DFT results

We ran RPBE on r2SCAN geometries on Pd_Ti substitutional defect in amorphous Ti47N33O20 (mean of the per-site values) (remark: not checked against measurements; a learned potential made the glass; other atoms move most in some hops; sites were chosen for an easy hop of the host's atom) and found that its migration barrier into a neighboring Ti vacancy is 0.46 eV.